Computed values

We ran ωB97M-V//ωB97X-D3(BJ) on the gas-phase dissociation As(NEt2)2(OH)⁻ → As(NEt2)(OH)⁻ + NEt2 (remark: not checked against measurements; the ion is at best metastable) and found that its fragmentation energy at 0 K is 1.01 eV.
When a surface O atom (bonded to 3 Hf; 2.7 Å below the adsorbate-free surface's top heavy atom; one of 2 alike) beside intact adsorbed CHF3 on bare monoclinic HfO2(001) (coverage 0.95 per nm²) is calculated with r2SCAN ΔSCF on r2SCAN+rVV10 geometries (remark: its lab check passed, but had no case like this; the surface is metastable, as it has a lower form; a bond of the surface opens), the O 1s core-level binding energy (CLBE, from the surface's pre-adsorption vacuum level, aligned to one measured peak) is 535.96 eV, the O 1s BE shift from the substrate signal is -0.08 eV, the initial-state part of BE(O 1s) − BE(substrate O 1s) is -0.17 eV and the final-state contribution to the O 1s core-level shift relative to the substrate peak is 0.09 eV.
When a Cu-for-Al substitution in rhombohedral lanthanum aluminate (R-3c) (total spin moment of 1 μB in the +1 charge state and 2 μB in the 0 charge state) is calculated with DD-r2SCAN (remark: from an extrapolated curve; such barriers missed their lab check, and real ones can be far lower), the classical barrier to hole trapping by the defect in charge state 0, from configuration-coordinate curves is 0.04 eV and the activation barrier for capture of a hole at charge 0, Marcus model is 0.06 eV.
When the gas-phase ligand exchange Cu(iPr-amd) + SiH(CH3)3 → CuH + Si(CH3)3(N(C(CH3)(NCH(CH3)2))(CH(CH3)2)) (iPr-amd: N,N'-diisopropylacetamidinate) is calculated with ωB97M-V//ωB97X-D3(BJ), the transmission coefficient κ (Eckart tunneling, highest TS, 100 °C) is 1, the transmission coefficient κ (Eckart tunneling, highest TS, 200 °C) is 1, the transmission coefficient κ (Eckart tunneling, highest TS, 300 °C) is 1 and the transmission coefficient κ (Eckart tunneling, highest TS, 400 °C) is 1.